DFT results

the trigonal Ti3WAl2C2 (11-20) surface (P3m1) (6.0-Å-thick slab) was studied in DFT-HSE06, where its workfunction equals 3.5 eV. Within DFT-PBEsol, the (001) surface of Mn3IrSi (P213) (12.5 Å film) (remark: doubtful) is found to have a workfunction of 4.5 eV.